{"compound": "Mg_Al defect 5.5 Å beneath the Al-terminated (110) surface of γ-TiAl", "system": "orientation given in four-atom-cell notation", "method": "RPBE on rescaled rev-vdW-DF2 geometries", "remark": "the same calculation in rev-vdW-DF2 missed its lab check on pure metals", "formation energy of substitutional Mg on the Al site (referenced to the elemental solids) [eV]": 1.33}
{"compound": "As substituting for one Nb atom at a depth of 0.7 Å in Si-terminated NbSi2(10-12)", "system": "arsenic relaxes away from the ideal site", "method": "r2SCAN+rVV10 on rescaled rev-vdW-DF2 geometries", "remark": "the same calculation in rev-vdW-DF2 missed its lab check on pure metals", "substitution energy of As for Nb (As referenced to gas-phase AsH3 minus 3/2 H2, Nb to solid Nb) [eV]": 1.01}
{"compound": "W_Si in ZrSi2(021) (Si-terminated, top-plane site)", "system": "axes c < a < b", "method": "BEEF-vdW on rescaled rev-vdW-DF2 geometries", "remark": "the same calculation in rev-vdW-DF2 missed its lab check on pure metals", "formation energy of substitutional W on the Si site (referenced to the elemental solids) [eV]": 3.38, "solute segregation energy (zero at the corresponding site 5.6 Å deep, negative where this site is more stable) [eV]": 0.91}
{"compound": "substitutional I at a lattice site 2.2 Å below the stepped Ir(211) surface", "method": "RPBE on rescaled rev-vdW-DF2 geometries", "remark": "the same calculation in rev-vdW-DF2 missed its lab check on pure metals; metastable, as a structure with a displaced host atom lies over 1 eV lower", "ΔE for host + HI(g) → host with I replacing one Ir + ½ H2(g) + Ir(s) [eV]": 4.44, "solute segregation energy (zero at the corresponding site 4.6 Å deep, negative where this site is more stable) [eV]": -0.63}
{"compound": "Ge_Rh defect 0.2 Å beneath the Al/Rh-terminated (110) surface of RhAl", "method": "r2SCAN+rVV10 on rescaled rev-vdW-DF2 geometries", "remark": "the same calculation in rev-vdW-DF2 missed its lab check on pure metals", "formation energy of substitutional Ge on the Rh site (referenced to the elemental solids) [eV]": 1.56, "solute segregation energy (zero at the corresponding site 4.3 Å deep, negative where this site is more stable) [eV]": -2.42}
{"compound": "Pt occupying a single Si vacancy 4.2 Å below the MnP-type RhSi(011) surface with Si termination", "system": "unit cell with b < a < c", "method": "BEEF-vdW on rescaled rev-vdW-DF2 geometries", "remark": "the same calculation in rev-vdW-DF2 missed its lab check on pure metals", "formation energy of substitutional Pt on the Si site (referenced to the elemental solids) [eV]": 2.89}
{"compound": "W(100) with one top-layer W atom replaced by Hf", "method": "r2SCAN+rVV10 on rescaled rev-vdW-DF2 geometries", "remark": "the same calculation in rev-vdW-DF2 missed its lab check on pure metals", "formation energy of substitutional Hf on the W site (referenced to the elemental solids) [eV]": -1.57, "solute segregation energy (zero at the corresponding site 4.6 Å deep, negative where this site is more stable) [eV]": -1.77}
{"compound": "Ge in place of one Ta atom 4.6 Å below the Ta(110) surface", "method": "r2SCAN+rVV10 on rescaled rev-vdW-DF2 geometries", "remark": "the same calculation in rev-vdW-DF2 missed its lab check on pure metals", "formation energy of substitutional Ge on the Ta site (referenced to the elemental solids) [eV]": -0.50}
{"compound": "one Nb atom replacing one Si atom 1.4 Å under the Si-terminated (111) face of NiSi2", "method": "BEEF-vdW on rescaled rev-vdW-DF2 geometries", "remark": "the same calculation in rev-vdW-DF2 missed its lab check on pure metals", "formation energy of substitutional Nb on the Si site (referenced to the elemental solids) [eV]": 0.96, "solute segregation energy (zero at the corresponding site 4.6 Å deep, negative where this site is more stable) [eV]": 0.30}
{"compound": "Ta in place of one Pt atom in the top plane of the Pt(111) surface", "method": "r2SCAN+rVV10 on rescaled rev-vdW-DF2 geometries", "remark": "the same calculation in rev-vdW-DF2 missed its lab check on pure metals", "formation energy of substitutional Ta on the Pt site (referenced to the elemental solids) [eV]": -2.78, "solute segregation energy (zero at the corresponding site 4.6 Å deep, negative where this site is more stable) [eV]": 1.07}
{"compound": "Br_Pd in Pd(100) (site depth 1.9 Å)", "system": "bromine relaxes away from the ideal site", "method": "BEEF-vdW on rescaled rev-vdW-DF2 geometries", "remark": "the same calculation in rev-vdW-DF2 missed its lab check on pure metals; metastable, as the impurity lies over 1 eV lower away from the site", "ΔE for host + HBr(g) → host with Br replacing one Pd + ½ H2(g) + Pd(s) [eV]": 1.16, "solute segregation energy (zero at the corresponding site 3.9 Å deep, negative where this site is more stable) [eV]": -0.23}
{"compound": "Zr_Sc defect 2.6 Å beneath the Al/Sc-terminated (111) surface of Al3Sc", "method": "RPBE on rescaled rev-vdW-DF2 geometries", "remark": "the same calculation in rev-vdW-DF2 missed its lab check on pure metals", "formation energy of substitutional Zr on the Sc site (referenced to the elemental solids) [eV]": -0.25, "solute segregation energy (zero at the corresponding site 4.9 Å deep, negative where this site is more stable) [eV]": -0.01}
{"compound": "Ta_Ti in Ti(0001) (site depth 4.5 Å)", "method": "BEEF-vdW on rescaled rev-vdW-DF2 geometries", "remark": "the same calculation in rev-vdW-DF2 missed its lab check on pure metals; magnetic, but relaxed without spin", "formation energy of substitutional Ta on the Ti site (referenced to the elemental solids) [eV]": 0.31}
{"compound": "Ga_Si defect 0.3 Å beneath the Ni/Si-terminated (111) surface of NiSi", "system": "unit cell with b < a < c", "method": "r2SCAN+rVV10 on rescaled rev-vdW-DF2 geometries", "remark": "the same calculation in rev-vdW-DF2 missed its lab check on pure metals", "substitution energy of Ga for Si (Ga referenced to gas-phase GaH3 minus 3/2 H2, Si to solid Si) [eV]": -1.67, "solute segregation energy (zero at the corresponding site 4.9 Å deep, negative where this site is more stable) [eV]": -0.35}
{"compound": "Al-substituted C54-TiSi2(131) (one Ti site, 0.6 Å below the Si/Ti-terminated surface)", "system": "axis convention a < b < c", "method": "RPBE on rescaled rev-vdW-DF2 geometries", "remark": "the same calculation in rev-vdW-DF2 missed its lab check on pure metals", "formation energy of substitutional Al on the Ti site (referenced to the elemental solids) [eV]": 1.99, "solute segregation energy (zero at the corresponding site 4.6 Å deep, negative where this site is more stable) [eV]": -0.59}
{"compound": "Ru in place of one Co atom 3.8 Å below the Co/Si-terminated CoSi2(110) surface", "method": "RPBE on rescaled rev-vdW-DF2 geometries", "remark": "the same calculation in rev-vdW-DF2 missed its lab check on pure metals", "formation energy of substitutional Ru on the Co site, referenced to solid Ru and ferromagnetic solid Co [eV]": 0.71}
{"compound": "S in place of one Si atom in the top plane of the Si-terminated Mo3Si(110) surface", "method": "RPBE on rescaled rev-vdW-DF2 geometries", "remark": "the same calculation in rev-vdW-DF2 missed its lab check on pure metals", "E_f(S_Si) referenced to H2S(g) − H2(g) and solid Si [eV]": -0.50, "solute segregation energy (zero at the corresponding site 3.2 Å deep, negative where this site is more stable) [eV]": -3.31}
{"compound": "Mo in place of one Ti atom 0.2 Å below the TiN(100) surface", "method": "RPBE on rescaled rev-vdW-DF2 geometries", "remark": "the same calculation in rev-vdW-DF2 missed its lab check on pure metals; run without spin, though it may be magnetic", "formation energy of substitutional Mo on the Ti site (referenced to the elemental solids) [eV]": 2.83, "solute segregation energy (zero at the corresponding site 4.2 Å deep, negative where this site is more stable) [eV]": -0.23}
{"compound": "Ru_Co defect 2.1 Å beneath the Al/Co-terminated (110) surface of CoAl", "method": "r2SCAN+rVV10 on rescaled rev-vdW-DF2 geometries", "remark": "the same calculation in rev-vdW-DF2 missed its lab check on pure metals; the slab may have a lower magnetic state", "formation energy of substitutional Ru on the Co site, referenced to solid Ru and ferromagnetic solid Co [eV]": -0.20, "solute segregation energy (zero at the corresponding site 4.1 Å deep, negative where this site is more stable) [eV]": 0.13}
{"compound": "Br in place of one Si atom 2.7 Å below the Si-terminated hexagonal MoSi2(10-11) surface", "method": "rev-vdW-DF2", "remark": "this method missed its lab check on pure metals; metastable, as a structure with a displaced host atom lies lower", "ΔE for host + HBr(g) → host with Br replacing one Si + ½ H2(g) + Si(s) [eV]": 3.45, "solute segregation energy (zero at the corresponding site 4.5 Å deep, negative where this site is more stable) [eV]": -0.60}
{"compound": "Si-terminated (112) slab of tetragonal WSi2 with F substituted at one Si site 4.4 Å below the surface", "method": "BEEF-vdW on rescaled rev-vdW-DF2 geometries", "remark": "the same calculation in rev-vdW-DF2 missed its lab check on pure metals", "ΔE for host + HF(g) → host with F replacing one Si + ½ H2(g) + Si(s) [eV]": 3.55}
{"compound": "Mo(100) with one top-layer Mo atom replaced by Mg", "method": "RPBE on rescaled rev-vdW-DF2 geometries", "remark": "the same calculation in rev-vdW-DF2 missed its lab check on pure metals", "formation energy of substitutional Mg on the Mo site (referenced to the elemental solids) [eV]": -1.20}
{"compound": "As substituting for one Ta atom at a depth of 1.3 Å in Al-terminated Al3Ta(110)", "system": "arsenic relaxes away from the ideal site", "method": "BEEF-vdW on rescaled rev-vdW-DF2 geometries", "remark": "the same calculation in rev-vdW-DF2 missed its lab check on pure metals", "substitution energy of As for Ta (As referenced to gas-phase AsH3 minus 3/2 H2, Ta to solid Ta) [eV]": 1.04, "solute segregation energy (zero at the corresponding site 4.0 Å deep, negative where this site is more stable) [eV]": -0.60}
{"compound": "S in place of one Ni atom in the top plane of the ferromagnetic Ni(100) surface", "system": "sulfur relaxes away from the ideal site", "method": "RPBE on rescaled rev-vdW-DF2 geometries", "remark": "the same calculation in rev-vdW-DF2 missed its lab check on pure metals", "substitutional formation energy (S from H2S(g) − H2(g), Ni to ferromagnetic solid Ni) [eV]": -1.38, "solute segregation energy (zero at the corresponding site 5.2 Å deep, negative where this site is more stable) [eV]": -2.29}
{"compound": "Ti_Ni defect 4.2 Å beneath the Al/Ni-terminated (110) surface of NiAl", "method": "BEEF-vdW on rescaled rev-vdW-DF2 geometries", "remark": "the same calculation in rev-vdW-DF2 missed its lab check on pure metals", "formation energy of substitutional Ti on the Ni site, referenced to solid Ti and ferromagnetic solid Ni [eV]": 1.58}
{"compound": "one P atom replacing one Si atom 4.2 Å under the Si-terminated (10-12) face of TaSi2", "method": "BEEF-vdW on rescaled rev-vdW-DF2 geometries", "remark": "the same calculation in rev-vdW-DF2 missed its lab check on pure metals", "substitution energy of P for Si (P referenced to gas-phase PH3 minus 3/2 H2, Si to solid Si) [eV]": -0.21}
{"compound": "Pt substituting for one Ir atom at a depth of 0.8 Å in Si-terminated IrSi(011)", "system": "unit cell with b < a < c", "method": "r2SCAN+rVV10 on rescaled rev-vdW-DF2 geometries", "remark": "the same calculation in rev-vdW-DF2 missed its lab check on pure metals", "formation energy of substitutional Pt on the Ir site (referenced to the elemental solids) [eV]": -0.49, "solute segregation energy (zero at the corresponding site 3.5 Å deep, negative where this site is more stable) [eV]": -0.22}
{"compound": "Sn_Ru in Ru(10-10) (site depth 3.0 Å)", "method": "rev-vdW-DF2", "remark": "this method missed its lab check on pure metals", "energy change on replacing one ruthenium atom with tin (source: solid α-tin, sink: solid ruthenium) [eV]": 1.00, "solute segregation energy (zero at the corresponding site 4.6 Å deep, negative where this site is more stable) [eV]": 0.16}
{"compound": "single I_Si defect in the first atomic layer of Co/Si-terminated CoSi(100)", "system": "iodine relaxes away from the ideal site", "method": "RPBE on rescaled rev-vdW-DF2 geometries", "remark": "the same calculation in rev-vdW-DF2 missed its lab check on pure metals; the clean slab may be magnetic", "ΔE for host + HI(g) → host with I replacing one Si + ½ H2(g) + Si(s) [eV]": 0.18}
{"compound": "Ru on W's site in amorphous W2C", "system": "mean over sites", "method": "RPBE on r2SCAN geometries", "remark": "not checked against measurements; a learned potential made the glass", "site-substitution energy against elemental bulk Ru and W [eV]": 0.08}
{"compound": "Nb(110) with one top-layer Nb atom replaced by O", "system": "oxygen relaxes away from the ideal site", "method": "RPBE on rescaled rev-vdW-DF2 geometries", "remark": "the same calculation in rev-vdW-DF2 missed its lab check on pure metals; metastable, as the impurity lies lower away from the site", "E_f(O_Nb) referenced to H2O(g) − H2(g) and solid Nb [eV]": -0.75, "solute segregation energy (zero at the corresponding site 4.6 Å deep, negative where this site is more stable) [eV]": -1.49}
{"compound": "O occupying a single Ru vacancy in CsCl-type RuSi, 4.2 Å below the mixed Ru–Si termination of the (110) surface", "system": "oxygen relaxes away from the ideal site", "method": "r2SCAN+rVV10 on rescaled rev-vdW-DF2 geometries", "remark": "the same calculation in rev-vdW-DF2 missed its lab check on pure metals", "E_f(O_Ru) referenced to H2O(g) − H2(g) and solid Ru [eV]": 3.96}